When the point defect Pt_In in bixbyite diindium trioxide (In site (S6), charge +2, total moment 1 μB) is calculated with HSE06 hybrid DFT, the nearest-neighbor Pt–O distance (2 O atoms) is 1.95 Å, the radial force constant kr between Pt and each of its 2 nearest O neighbours is 13.2 eV/Å², the platinum–oxygen separation for the 3rd to 4th closest neighbouring oxygen atoms is 2.01 Å, the radial force constant per pair for the 3rd to 4th shortest Pt–O distances is 9.7 eV/Å², the interatomic distance r between Pt and its 5th–6th closest O atoms is 2.03 Å and the bond-stretching force constant k between Pt and its 5th through 6th closest O atoms is 10.4 eV/Å².